Simulation summary

HSE03 gives Sb4Se4Br3Cl [No. 156] (remark: doubtful: it includes the strain energy of another functional's geometry) an excess enthalpy over a mechanical mixture of P3m1 SbSeCl and P3m1 SbSeBr of 0.042 meV/atom.